Computed values

crystal  symmetry  case  method  surface energy σ [J/m2]
tetragonal CaBe2Zn9  I4_1/amd, no. 141  (321) slab  r2SCAN  1.26